First-principles data

Crystal & Space group & Method & Formation enthalpy [eV/atom] & experimental value \\
\hline
Ruddlesden-Popper Ba2SnO4 & I4/mmm & r2SCAN meta-GGA & -2.61 & - \\
BiAsO4 & I41/a & vdW-DF-cx & -1.41 & BiAsO4 (phase not stated): formation enthalpy -795.21 kJ/mol (298.15 K) \\
purple plague (AuAl2) & - & DFT (PBEsol) & -0.45 & formation enthalpy -30.2 kcal/mol (298 K) \\
BiAuO2 & C2/c & r²SCAN+D4 & -0.79 & - \\
LaCuSi3 & I4mm & DFT-LDA & -0.49 & - \\
LiWN2 & P63/mmc & r2SCAN meta-GGA & -0.67 & - \\
NaNi2As2 & R-3 & r²SCAN+rVV10 & -0.29 & - \\
MgZnNF & Pmc21 & r2SCAN meta-GGA & -1.57 & - \\
RaBe2O3 & P-62m & r2SCAN meta-GGA & -2.87 & - \\
K34Cd5SiO24 & P31m & r2SCAN meta-GGA & -1.38 & - \\
HfO(ClO2)2 & I212121 & r2SCAN meta-GGA & -1.13 & - \\
ε-HfH2 & - & r2SCAN meta-GGA & -0.54 & formation enthalpy -132 kJ/mol, or -0.456 eV/atom \\
Th2AlBi & Fm-3m & r2SCAN meta-GGA & -0.23 & - \\
Na2BaTeCl2 & P-3m1 & vdW-DF-cx & -1.77 & - \\
ScN & P63/mmc & r2SCAN meta-GGA & -2.09 & ScN (Fm-3m): formation enthalpy -68 kcal/mol (298 K) \\
Na2CuAs & Cmcm & r2SCAN meta-GGA & -0.46 & - \\
SrCuBiTe & P4/nmm & DFT (PBE) & -0.64 & - \\
Tc3C & P63/mmc & r2SCAN meta-GGA & 0.19 & - \\
CaGe3HCl5 & P3m1 & vdW-DF-cx & -1.14 & - \\
K2VF7 & Pmmn & r²SCAN+rVV10 & -3.07 & - \\
LuPdSn & P-62m & r2SCAN meta-GGA & -0.92 & - \\
monoclinic Cu2SiS3 & Cc & r²SCAN+rVV10 & -0.56 & - \\
ScHfTi2N4 & R3m & r2SCAN meta-GGA & -1.97 & - \\
zircon-type ScVO4 & - & r²SCAN+rVV10 & -3.18 & - \\